Crystal & Symmetry & Case & Theory & Remark & Interatomic distance r(Cu–C) to the 5th closest C atom [angstrom] & Cu–C stretching force constant for the 5th nearest C atom [eV/Å²] \\
\hline
C & Fd-3m & interstitial Cu, charge -2, 1 unpaired electron & PBEsol & from a small supercell, whose images affect the defect strongly & 2.02 & 3.9 \\